AgCuCl2 (space group P3m1), +2.4% biaxial strain in the (0001) plane | GFN1-xTB (tight binding) (remark: without LO-TO splitting) | highest optical phonon frequency at Γ 253 cm⁻¹